Computed values

crystal, symmetry, case, functional, remark, result
Y3Ni2In3, P-62m, "(10-10) surface, no spin", r2SCAN meta-GGA, -, work function Φ 3.8 eV
Ba2Ru7O18, P-1, (010) surface, r2SCAN meta-GGA, -, surface energy 1.0 J/m2
Sr2CeMnO6, P2_1/c, start: r²SCAN, G0W0 from r2SCAN, -, r2SCAN+G0W0 band gap 3.69 eV; minimum spin-conserving direct band gap (r2SCAN+G0W0) 3.75 eV; CBM exchange splitting ΔEex (G₀W₀/r²SCAN) 0.00 eV; valence band edge spin splitting (G0W0 on r2SCAN) 0.00 eV
CuSbS2 (001) surface, Pnma, -, r2SCAN meta-GGA, -, surface energy 0.2 J/m2
PaOs, Pm-3m, -, r2SCAN meta-GGA, -, density ρ 17.30 g/cm³; formation energy with respect to competing phases 338 meV per atom; cohesive energy (E_coh) 7.40 eV per atom; DOS at EF 1.48 per eV per atom
Sr3MoO6, R-3, -, r2SCAN+rVV10, -, me* 1.92 m_e
SnS2, Fd-3m, -, DD-r2SCANH with spin-orbit coupling, -, DD-r2SCANH minimum direct gap minus fundamental gap 0.10 eV
chalcopyrite LiAlTe2, -, -, r2SCAN meta-GGA, -, incompressibility 30 GPa
Ag2BiCuO4, P1, -, r2SCAN meta-GGA, -, E_form -0.6 eV per atom
Ni4Pt4Ga, I4/mmm, (101) surface, r2SCAN meta-GGA, -, surface energy 2.1 J/m2
AgAl3As2Se2, P-4m2, -, HSE06 hybrid DFT, -, calculated band gap Eg 2.1 eV
PdIn2, Fm-3m, -, r2SCAN+rVV10, -, density ρ 8.67 g/cm³; formation energy with respect to competing phases 19 meV per atom; cohesive energy (E_coh) 3.72 eV per atom; DOS at EF 0.36 per eV per atom
Bi2SbTe, R-3m, -, r2SCAN+rVV10, -, incompressibility 57 GPa
K2SnTe3, P-1, -, r2SCAN+rVV10, -, E_form -0.8 eV per atom
wurtzite-derived Zn2SbN3, Cmc21, -, DD-RSH-CAM with spin-orbit coupling, -, calculated excess of the smallest direct bandgap over the fundamental bandgap at the DD-RSH-CAM level 0.00 eV
Cu3TaTeSe3, R3m, -, HSE06+D3, -, net magnetic moment μ 0.0 μ_B/atom
ZnGaPS, Pmm2, -, r2SCAN+rVV10, -, E_form -0.7 eV per atom
HfAl7, Fm-3m, -, r2SCAN meta-GGA, -, average volume per atom 17 A^3/atom
K2Ga4O7, P-31m, -, HSE06 hybrid DFT, -, HSE06 bulk modulus 140 GPa; modulus of rigidity from HSE06 72 GPa; Young's modulus E from the HSE06 hybrid functional 185 GPa
YHfSn, P4/nmm, -, r2SCAN meta-GGA, -, E_form -0.6 eV per atom
Sc3InS6, C2/c, -, "the study of doping limits (r2SCAN, against HSE06's band edges)", -, p-type doping limit relative to the valence band maximum 0.85 eV; n-type pinning energy below the CBM 0.038 eV
MnAl6Si2 (10-10) surface, P-62m, -, r2SCAN meta-GGA, -, work function Φ 4.0 eV
LaMg4Cu, P-62m, -, r2SCAN meta-GGA, -, shear modulus μ 19 GPa; E 51 GPa
MgZnS2, P-4m2, -, HSE06 hybrid DFT, -, HSE06 bulk modulus 66 GPa; modulus of rigidity from HSE06 26 GPa; Young's modulus E from the HSE06 hybrid functional 70 GPa
Sc2NS (10-12) surface, P6_3/mmc, -, the study of adsorption in HSE06+D4 (starting from r2SCAN's structures), -, energy change on hydrogen adsorption using the HSE06 hybrid functional with Grimme's D4 dispersion -1.65 eV; energy change on chlorine adsorption using the HSE06 hybrid functional with Grimme's D4 dispersion -4.08 eV; hydrogen adsorption energy minus chlorine adsorption energy using HSE06 with the D4 dispersion correction 2.44 eV
NaCl-type LuBi, -, -, r2SCANh, -, E_form -1.0 eV per atom
BaPt2Al5, Immm, -, r2SCAN meta-GGA, -, shear modulus μ 53 GPa; E 130 GPa
Li2MnF4, C2/c, -, r2SCAN+U, the magnetic order is undecided, net magnetic moment μ 0.7 μ_B/atom
SrAg2SiSe4, I-42m, -, HSE06 hybrid DFT, -, calculated band gap Eg 0.9 eV
BaAg2, Imma, -, r2SCAN meta-GGA, -, density ρ 6.87 g/cm³; formation energy with respect to competing phases 8 meV per atom; cohesive energy (E_coh) 2.87 eV per atom; DOS at EF 0.32 per eV per atom
In3PTe3 (011) surface, Pmn2_1, -, r2SCAN meta-GGA, -, surface energy 0.4 J/m2
Y3GaN, Pm-3m, -, r2SCAN+rVV10, -, incompressibility 97 GPa